First-principles data

Within r2SCAN+rVV10, the (001) face of monoclinic O4 Ti1 W1 [P2_1] (15.2 Å thick film) is found to have a computed energy band gap of 0.2 eV.

Within optB88-vdW, Mg4CuIn [C2/c] is found to have a DOS within ~0.4 eV of E_F of 0.364 states/eV per atom.

Within PBEsol, the (0001) face of hexagonal Pt3 U1 [P6_3/mmc] (7.4 Å thick film) is found to have an average nearest-neighbor distance ⟨d_NN⟩ of 2.818 Å, a vertical distance between the film's topmost and bottommost nuclei of 4.869 Å and a minimum interatomic distance of 2.804 Å.

Within PBEsol, trigonal Ba1 H1 In1 Sn1 [P3m1] is found to have an average volume per atom of 25 Å3/atom.

Within PET-OMat-S (machine-learned potential), the (100) face of tetragonal In1 Pu2 Rh2 [P4/mbm] (3.7 Å thick film) is found to have a specific surface energy of 1.2 J/m^2.

Within r2SCAN, Pb_Mo in cubic Mo1 Nb2 Ru1 [Fm-3m] (1 of 8 replaced) is found to have a lattice parameter a of 6.407 Å, a mean dopant-site bond length (CN = 8) of 2.878 Å and a ΔV/V (per-atom volumes) of 1.526 %.

Within DD-r2SCANH, F substituting for O in CsK4CuO2Se [P4/mmm] (1 in 8) is found to have a computed largest E_g near the Fermi energy of 2.355 eV, a total magnetization of the cell of 1 μB and a highest spin moment of any atom of 0.182 μB.

The (100) surface of In4SbTe3 [I4/mmm] (15.3 Å film) was studied in SOGGA (remark: doubtful: it includes the strain energy of another functional's geometry), where its specific surface energy equals 0.4 J/m^2.

monoclinic Mn1 O4 Ti1 [P2/c] was studied in PBEsol (remark: not the ground state), where its computed largest E_g near the Fermi energy equals 0.601 eV and its computed E_LUMO − E_HOMO equals 0.601 eV.

Within PET-OMAD-S (machine-learned potential), hexagonal Ru1 V3 Zr2 [P6_3/mmc] is found to have an average volume per atom of 16 Å3/atom.

Within r2SCAN, Se_As in orthorhombic As1 P2 Rb2 [Fmmm] (1 of 6 replaced) is found to have a lattice parameter a of 9.273 Å, a unit-cell edge length b of 9.801 Å, a c-axis lattice parameter of 14.71 Å, a mean dopant-site bond length (CN = 2) of 2.386 Å and a ΔV/V (per-atom volumes) of 0.219 %.

TaMoSe4 [Pm] was studied in r2SCAN+D3(BJ), where its DOS within ~0.2 eV of E_F equals 0.481 states/eV per atom.

A sheet of 16H polytype of cadmium iodide [P6_3mc] (3 layers thick) was studied in HLE16, where its electron affinity (EA) equals 4.8 eV.

Within optB88-vdW, tetragonal Al1 Ga1 Li4 Rh2 [P-4m2] is found to have a DOS within ~0.4 eV of E_F of 0.312 states/eV per atom.

A sheet of monoclinic Se8 Sn1 Ti2 Zr1 [C2/m] (1L nanosheet) was studied in LDA, where its DOS within ~0.2 eV of E_F equals 0.198 states/eV per atom.

Within vdW-DF2, La3Ir2 [R-3] is found to have a DOS within ~0.4 eV of E_F of 0.820 states/eV per atom.

Within PBEsol, orthorhombic Hf1 O8 Si1 Ti2 [Cmm2] is found to have a conduction-band effective mass of 1.26 m₀.

Within PBEsol, monoclinic Ba1 Li2 S1 Se2 Si1 Te1 [Cm] is found to have a bulk modulus B_0 of 35 GPa.

Within PBEsol, the (100) face of monoclinic Hf1 N4 Sc5 [C2/m] (13.4 Å thick film) is found to have a DOS within ~0.2 eV of E_F of 0.473 states/eV per atom.

Within r2SCAN, monoclinic Cu1 P3 Si2 [Cm] is found to have a lattice parameter a of 6.432 Å, a unit-cell edge length b of 11.03 Å, a c-axis lattice parameter of 3.683 Å, a calculated density of 3.296 g/cm^3, an average nearest-neighbor distance ⟨d_NN⟩ of 2.235 Å and a mean separation ⟨d⟩ between copper and its 4 closest neighbors of 2.260 Å.

Within r2SCAN+rVV10, neutral V_Ni (site 3 of 3) in hexagonal Co1 Ni7 [P-6m2] (24-atom host supercell) is found to have a DOS within ~0.4 eV of E_F of 1.284 states/eV per atom, a near-E_F spin polarization of -77.41 %, a total magnetization of the cell of 20.69 μB and a highest spin moment of any atom of 2.099 μB.

Within LDA, orthorhombic dicobalt silicide is found to have a DOS within ~0.4 eV of E_F of 0.989 states/eV per atom and a highest spin moment of any atom of 0.002 μB.

Neutral V_Nb (site 4 of 4) in monoclinic As3 Nb4 P3 Ta2 [Cm] (36-atom simulation cell, with respect to the elemental phases) was studied in PET-OMat-S (machine-learned potential), where its energy of formation equals 3.2 eV.

Within MACE-MPA-0 (machine-learned potential), the (11-20) face of trigonal Cr1 Mo2 N4 V1 [P3m1] (5.5 Å thick film) is found to have a specific surface energy of 1.8 J/m^2.